{"formula": "Lu₂Y₃Ge₅", "sg": "Cmcm, orthorhombic", "xc": "r2SCAN", "volume [Å³ per atom]": 22.0}
{"formula": "Hf₂ZrCN₂", "sg": "C2/c, monoclinic", "xc": "r2SCAN", "net moment [μB per atom]": 0.00}